DFT results

bare (110) surface of RuAl, ordered monolayer of the sulfonic acid C6H6O3S (R-SO3H → RSO3* + ½ H2, R = phenyl), 2-molecule cell, 3.19 molecules/nm² by rev-vdW-DF2 (remark: not checked against measurements; r2SCAN+rVV10's magnetism here may be an artefact; a ring has leant over, and binds through its carbons) => reaction energy per molecule (from the uncoated surface and the gas, negative if favourable) -2.11 eV, reaction energy per area (from the uncoated surface and the gas, negative if favourable) -6.7 eV/nm²
clean Rh(111), ordered monolayer of the phosphonic acid C18H39O3P (R-PO(OH)2 → RPO3H* + ½ H2, R = octadecyl), 2-molecule cell, 4.6 molecules/nm² by r2SCAN+rVV10 on rev-vdW-DF2 geometries (remark: not checked against measurements) => reaction energy per molecule (from the uncoated surface and the gas, negative if favourable) -3.20 eV, work function of the uncoated surface 5.25 eV
clean Al(111), ordered monolayer of the amine C8H19N (R-NH2 → RNH2*, R = octyl), 1-molecule cell, 4.84 molecules/nm² by r2SCAN+rVV10 on rev-vdW-DF2 geometries (remark: not checked against measurements; a thicker slab binds a little more weakly) => reaction energy per molecule (from the uncoated surface and the gas, negative if favourable) -1.19 eV
pristine (110) surface of rutile SnO2, ordered monolayer of the carboxylic acid C8H8O2 (R-COOH → RCOO* + H*, R = benzyl, H* on a surface anion), 1-molecule cell, 2.33 molecules/nm² by BEEF-vdW on rev-vdW-DF2 geometries (remark: not checked against measurements; sensitive to the slab's thickness) => reaction energy per molecule (from the uncoated surface and the gas, negative if favourable) -2.57 eV
clean Ag(111), ordered monolayer of the sulfonic acid C12H26O3S (R-SO3H → RSO3* + ½ H2, R = dodecyl), 1-molecule cell, 4.63 molecules/nm² by optB88-vdW on rev-vdW-DF2 geometries (remark: not checked against measurements) => reaction energy per molecule (from the uncoated surface and the gas, negative if favourable) -2.30 eV
bare AlN(10-10), ordered monolayer of the alcohol C10H5F17O (R-OH → RO* + H*, R = 1H,1H,2H,2H-perfluorodecyl, H* on a surface anion), 2.59 molecules per nm², 2 per cell by r2SCAN+rVV10 on rev-vdW-DF2 geometries (remark: not checked against measurements) => reaction energy per molecule (from the uncoated surface and the gas, negative if favourable) -4.30 eV
bare Nb(110), ordered monolayer of the phosphonic acid C18H39O3P (R-PO(OH)2 → RPO3H* + ½ H2, R = octadecyl), 4.34 molecules per nm², 1 per cell by rev-vdW-DF2 (remark: not checked against measurements) => reaction energy per molecule (from the uncoated surface and the gas, negative if favourable) -4.48 eV, reaction energy per area (from the uncoated surface and the gas, negative if favourable) -19.5 eV/nm², work function of the uncoated surface 4.68 eV
bare (110) surface of NiAl, ordered monolayer of the phosphonic acid C6H2F5O3P (R-PO(OH)2 → RPO3H* + ½ H2, R = pentafluorophenyl), 1-molecule cell, 2.89 molecules/nm² by BEEF-vdW on rev-vdW-DF2 geometries (remark: not checked against measurements) => reaction energy per molecule (from the uncoated surface and the gas, negative if favourable) -2.31 eV, work function of the uncoated surface 4.91 eV
clean Ti(0001), ordered monolayer of the phosphonic acid C10H6F17O3P (R-PO(OH)2 → RPO3H* + ½ H2, R = 1H,1H,2H,2H-perfluorodecyl), 1-molecule cell, 2.25 molecules/nm² by r2SCAN+rVV10 on rev-vdW-DF2 geometries (remark: not checked against measurements; r2SCAN+rVV10's magnetism here may be an artefact; without spin, though the layer may be magnetic) => reaction energy per molecule (from the uncoated surface and the gas, negative if favourable) -5.45 eV
clean Ta(110), ordered monolayer of the phosphonic acid C6H7O3P (R-PO(OH)2 → RPO3H* + ½ H2, R = phenyl), 2-molecule cell, 4.35 molecules/nm² by r2SCAN+rVV10 on rev-vdW-DF2 geometries (remark: not checked against measurements; a ring has leant over, and binds through its carbons; a proton has passed between the heads, so the equation gives their average form) => reaction energy per molecule (from the uncoated surface and the gas, negative if favourable) -4.08 eV
clean W(110), ordered monolayer of the carboxylic acid C13H23F3O2 (R-COOH → RCOO* + ½ H2, R = 12,12,12-trifluorododecyl), 1-molecule cell, 3.54 molecules/nm² by optB88-vdW on rev-vdW-DF2 geometries (remark: not checked against measurements; a carboxylate has bent over, and binds through its carbon too) => reaction energy per molecule (from the uncoated surface and the gas, negative if favourable) -3.71 eV
clean Ni(111), ordered monolayer of the carboxylic acid C12H24O2 (R-COOH → RCOO* + ½ H2, R = undecyl), 2-molecule cell, 5.5 molecules/nm² by rev-vdW-DF2 (remark: not checked against measurements) => reaction energy per molecule (from the uncoated surface and the gas, negative if favourable) -1.66 eV, reaction energy per area (from the uncoated surface and the gas, negative if favourable) -9.1 eV/nm², work function of the uncoated surface 5.37 eV
bare tetragonal SrTiO3(001), TiO2-ended, ordered monolayer of the phosphonic acid C4H11O3P (R-PO(OH)2 → RPO3H* + H*, R = butyl, H* on a surface anion), 3-molecule cell, 4.95 molecules/nm² by rev-vdW-DF2 (remark: not checked against measurements; a proton has passed between the heads, so the equation gives their average form) => reaction energy per molecule (from the uncoated surface and the gas, negative if favourable) -2.68 eV, reaction energy per area (from the uncoated surface and the gas, negative if favourable) -13.3 eV/nm²
pristine (110) surface of rutile GeO2, ordered monolayer of the amine C6H7N (R-NH2 → RNH2*, R = phenyl), 2-molecule cell, 3.74 molecules/nm² by r2SCAN+rVV10 on rev-vdW-DF2 geometries (remark: not checked against measurements; sensitive to the slab's thickness; not every molecule is bonded to the surface) => reaction energy per molecule (from the uncoated surface and the gas, negative if favourable) -1.83 eV
bare Au(111), ordered monolayer of the phosphonic acid C11H26NO3P (R-PO(OH)2 → RPO3H* + ½ H2, R = 11-aminoundecyl), 3.92 molecules per nm², 2 per cell by BEEF-vdW on rev-vdW-DF2 geometries (remark: not checked against measurements; without the herringbone reconstruction) => reaction energy per molecule (from the uncoated surface and the gas, negative if favourable) -0.70 eV, work function of the uncoated surface 5.39 eV
bare (100) surface of MgO, ordered monolayer of the sulfonic acid C6H6O3S (R-SO3H → RSO3* + H*, R = phenyl, H* on a surface anion), 2-molecule cell, 3.25 molecules/nm² by r2SCAN+rVV10 on rev-vdW-DF2 geometries (remark: not checked against measurements) => reaction energy per molecule (from the uncoated surface and the gas, negative if favourable) -2.55 eV
α-quartz SiO2(0001) surface with a geminal silanol density of 9.7 nm⁻², ordered monolayer of the aminosilane C10H16F9NSi (O-H* + R-SiMe2(NMe2) → O-SiMe2R* + HNMe2, R = 1H,1H,2H,2H-perfluorohexyl), 2-molecule cell, 1.95 molecules/nm² by r2SCAN+rVV10 on rev-vdW-DF2 geometries (remark: not checked against measurements) => reaction energy per molecule (from the uncoated surface and the gas, negative if favourable) -0.97 eV
4H-SiC (0001) bearing a single OH on each uppermost Si atom, ordered monolayer of the silanetriol C11H24O3Si (O-H* + R-Si(OH)3 → O-Si(OH)2R* + H2O, R = undec-10-enyl), 2-molecule cell, 4.88 molecules/nm² by optB88-vdW on rev-vdW-DF2 geometries (remark: not checked against measurements; on the hexagonally stacked one of this polytype's two terraces; the silanes aren't cross-linked) => reaction energy per molecule (from the uncoated surface and the gas, negative if favourable) -1.10 eV
bare Pt(111), ordered monolayer of the amine C18H39N (R-NH2 → RNH2*, R = octadecyl), 5 molecules per nm², 1 per cell by optB88-vdW on rev-vdW-DF2 geometries (remark: not checked against measurements) => reaction energy per molecule (from the uncoated surface and the gas, negative if favourable) -2.91 eV
bare (100) surface of TiN, ordered monolayer of the phosphonic acid C12H24F3O3P (R-PO(OH)2 → RPO3H* + ½ H2, R = 12,12,12-trifluorododecyl), 1-molecule cell, 3.74 molecules/nm² by BEEF-vdW on rev-vdW-DF2 geometries (remark: not checked against measurements) => reaction energy per molecule (from the uncoated surface and the gas, negative if favourable) -3.30 eV, work function of the uncoated surface 3.15 eV
clean Ir(111), ordered monolayer of the alkyne C10H18 (R-C≡CH → RCC* + ½ H2, R = octyl), 2-molecule cell, 4.49 molecules/nm² by BEEF-vdW on rev-vdW-DF2 geometries (remark: not checked against measurements; a thicker slab probably binds a little more strongly) => reaction energy per molecule (from the uncoated surface and the gas, negative if favourable) -1.66 eV
pristine (110) surface of rutile TiO2, ordered monolayer of the carboxylic acid C13H23F3O2 (R-COOH → RCOO* + H*, R = 12,12,12-trifluorododecyl, H* on a surface anion), 1-molecule cell, 2.61 molecules/nm² by BEEF-vdW on rev-vdW-DF2 geometries (remark: not checked against measurements; sensitive to the slab's thickness) => reaction energy per molecule (from the uncoated surface and the gas, negative if favourable) -2.08 eV
bare Mo(110), ordered monolayer of C6H6O (R-OH → RO* + ½ H2, R = phenyl), 4.09 molecules per nm², 2 per cell by optB88-vdW on rev-vdW-DF2 geometries (remark: not checked against measurements; a ring has leant over, and binds through its carbons) => reaction energy per molecule (from the uncoated surface and the gas, negative if favourable) -2.11 eV
bare wurtzite ZnO(10-10), ordered monolayer of the carboxylic acid C12H24O2 (R-COOH → RCOO* + H*, R = undecyl, H* on a surface anion), 3.98 molecules per nm², 2 per cell by optB88-vdW on rev-vdW-DF2 geometries (remark: not checked against measurements) => reaction energy per molecule (from the uncoated surface and the gas, negative if favourable) -3.37 eV
clean Cu(111), ordered monolayer of the carboxylic acid C8H8O2 (R-COOH → RCOO* + ½ H2, R = benzyl), 1-molecule cell, 3.64 molecules/nm² by r2SCAN+rVV10 on rev-vdW-DF2 geometries (remark: not checked against measurements) => reaction energy per molecule (from the uncoated surface and the gas, negative if favourable) -1.24 eV, work function of the uncoated surface 4.95 eV
bare (10-10) surface of GaN, ordered monolayer of the phosphonic acid C11H25O3P (R-PO(OH)2 → RPO3H* + H*, R = undecyl, H* on a surface anion), 2-molecule cell, 2.43 molecules/nm² by optB88-vdW on rev-vdW-DF2 geometries (remark: not checked against measurements; protons moved, so the layer isn't quite the equation's product) => reaction energy per molecule (from the uncoated surface and the gas, negative if favourable) -6.37 eV
Si(111), with one H on each top Si atom, ordered monolayer of the alkene C13H24 (Si-H* + R-CH=CH2 → Si-CH2CH2R*, R = undec-10-enyl), 3.13 molecules per nm², 2 per cell by r2SCAN+rVV10 on rev-vdW-DF2 geometries (remark: not checked against measurements) => reaction energy per molecule (from the uncoated surface and the gas, negative if favourable) -2.21 eV
bare (100) surface of ZrN, ordered monolayer of the carboxylic acid C19H38O2 (R-COOH → RCOO* + ½ H2, R = octadecyl), 1-molecule cell, 4.77 molecules/nm² by rev-vdW-DF2 (remark: not checked against measurements) => reaction energy per molecule (from the uncoated surface and the gas, negative if favourable) -4.32 eV, reaction energy per area (from the uncoated surface and the gas, negative if favourable) -20.6 eV/nm², work function of the uncoated surface 2.73 eV
Ge(111), with one H on each top Ge atom, ordered monolayer of the alkyne C8H6 (Ge-H* + R-C≡CH → Ge-CH=CHR*, R = phenyl), 4.81 molecules per nm², 2 per cell by r2SCAN+rVV10 on rev-vdW-DF2 geometries (remark: not checked against measurements) => reaction energy per molecule (from the uncoated surface and the gas, negative if favourable) -2.36 eV
bare β-Mo2N-type tetragonal W2N(001), ordered monolayer of the phosphonic acid C6H7O3P (R-PO(OH)2 → RPO3H* + ½ H2, R = phenyl), 2-molecule cell, 3.64 molecules/nm² by BEEF-vdW on rev-vdW-DF2 geometries (remark: not checked against measurements; the uncoated surface has a lower, rebuilt form) => reaction energy per molecule (from the uncoated surface and the gas, negative if favourable) -3.25 eV
bare WC(0001), ending in W, ordered monolayer of the thiol C18H38S (R-SH → RS* + ½ H2, R = octadecyl), 2-molecule cell, 5.47 molecules/nm² by r2SCAN+rVV10 on rev-vdW-DF2 geometries (remark: not checked against measurements) => reaction energy per molecule (from the uncoated surface and the gas, negative if favourable) -3.73 eV, work function of the uncoated surface 5.15 eV
clean Ru(0001), ordered monolayer of the thiol C18H38S (R-SH → RS* + ½ H2, R = octadecyl), 1-molecule cell, 5.29 molecules/nm² by BEEF-vdW on rev-vdW-DF2 geometries (remark: not checked against measurements) => reaction energy per molecule (from the uncoated surface and the gas, negative if favourable) -3.09 eV, work function of the uncoated surface 5.23 eV